Computed values

InGaZnO4 in a low-density amorphous state at 4.75 g/cm³, O vacancy (charge +1; the missing O was bonded to 2 In and 1 Ga; nearest metals Ga at 1.9 Å, In at 2.0 Å, In at 2.5 Å, Ga at 3.3 Å and In at 3.7 Å) by HSE06 on r2SCAN geometries (remark: not checked against measurements; a learned potential made the glass; this form is never the stable one in HSE06) → standard deviation σ of the entire In, Ga and H hyperfine pattern in ESR 272.4 mT, square root of the second central moment of the full EPR spectrum due to In, Ga and H hyperfine interactions without the nucleus contributing most 20.1 mT, spin participation ratio (as a fraction of a cell of about 170 atoms) 0.046